triclinic Al4At4SeTe3 (space group P1) (external pressure of 1 GPa) was studied in r²SCAN+D3(BJ), where its volume equals 34.5 Å³ per atom.